Simulation summary

* silicon-I, complex formed by interstitial Fe and interstitial H (Fe$_\text{i}$–H$_\text{i}$), charge +2, spin 3/2, about Cs symmetry, nucleus: Si with 1 H at 1.59 Å, 3 Si at 2.34 to 2.41 Å and 1 Fe at 2.47 Å, 2.47 Å from the atom with the most spin: DFT-HSE06 (remark: rough, as it's sensitive to the k-mesh; the isotropic part lacks core polarization) ²⁹Si HFC A$_{xx}$ (principal value of smallest magnitude) -1.87 MHz, ²⁹Si hyperfine parameter A$_2$ (principal values ordered by magnitude) -4.23 MHz, ²⁹Si A-tensor eigenvalue of greatest magnitude -12.3 MHz